DFT results

[HSE06+D3] arsenolite (As4O6): calculated minimum direct band gap = 5.49 eV, density ρ = 4.05 g/cc [experimental value: band gap = 4.0 eV (senarmontite type), density = 3.865 g/cm³ (arsenolite (cubic), 298 K)]
[HSE06] HgZnSnTe4 (space group P-42_1m): calculated minimum direct band gap = 1.12 eV
[HSE06] NbSbO5 (space group C2/m): calculated minimum direct band gap = 4.30 eV, calculated band gap with SOC = 4.13 eV, density ρ = 5.14 g/cc, energy above the lowest-energy combination of other phases = 10 meV per atom
[HSE06] NaBi4Mg2O4F9 (space group Cc): calculated minimum direct band gap = 4.44 eV, density ρ = 7.07 g/cc, energy above the lowest-energy combination of other phases = 6 meV per atom